Within PET-OMAD-S (machine-learned potential), NbZn2Al3 (P4/mmm) (remark: without LO-TO splitting) is found to have a highest Γ-point phonon frequency of 298 cm⁻¹.